Calculated properties

CaTa2N4 [No. 63]; r2SCAN shifted to the HSE06 gap; refractive index at 589 nm (along a) 3.90; refractive index at 589 nm (along b) 3.12; refractive index at 589 nm (along c) 3.31
monoclinic lithium hexafluorotitanate(III); r2SCAN+U shifted to the HSE06 gap; refractive index at 589 nm (at 21° from a) 1.44; refractive index at 589 nm (along b) 1.46; refractive index at 589 nm (at 29° from c) 1.47
Al2BiAs [I-42d]; r2SCAN shifted to the HSE06 gap + SOC; refractive index at 589 nm (across c) 4.18; refractive index at 589 nm (along c) 4.21
SnBr2 (stannous bromide) [No. 62]; r2SCAN+rVV10 shifted to the HSE06 gap; refractive index at 589 nm (along a) 2.46; refractive index at 589 nm (along b) 2.58; refractive index at 589 nm (along c) 2.57
Ca5In2Sb6 [No. 55]; r2SCAN+rVV10 shifted to the HSE06 gap; refractive index at 589 nm (along a) 4.26; refractive index at 589 nm (along b) 4.32; refractive index at 589 nm (along c) 4.11
YLF (lithium yttrium fluoride); r2SCAN shifted to the HSE06 gap; refractive index at 589 nm (across c) 1.48; refractive index at 589 nm (along c) 1.50; vs experiment: refractive index 1.448 (single crystal, in the basal plane, 298 K), refractive index 1.477 (tetragonal, single crystal, at 1060 nm, along c)
Ba4N2HCl [No. 166]; r2SCAN+rVV10 shifted to the HSE06 gap; refractive index at 589 nm (across c) 2.53; refractive index at 589 nm (along c) 2.55
C20H14ClNO4 [P-1]; r2SCAN+rVV10 shifted to the HSE06 gap; refractive index at 589 nm (at 31° from b) 1.72; refractive index at 589 nm (at 20° from a) 1.89; refractive index at 589 nm (at 35° from c) 2.14